{"formula": "HfO2 on In-terminated InAs(001)", "case": "O atom (bonded to 1 Hf at 2.05 Å and 2 In at 2.10 to 2.13 Å; at the interface) in a stack", "xc": "r2SCAN ΔSCF on HSE06 geometries", "remark": "atoms' shifts narrowly missed their lab check; one small model of the interface", "core-level O 1s binding-energy shift (relative to the mean line inside the amorphous HfO2) [eV]": -0.45}